DFT results

At the r²SCAN level, solute Sc atoms in molybdenum phosphide (space group P-6m2) (element-rich limits at μ_i = μ_i(pure element) or where a vacancy formation energy reaches zero, other compounds neglected) (remark: this method missed its lab check; this route is in doubt) shows a Mo-rich equilibrium activation enthalpy of diffusion via V_Mo, with its most stable site as the zero of energy of 6.18 eV and an equilibrium E_a for Mo-vacancy-assisted diffusion from the ground-state site, P-rich of 4.77 eV.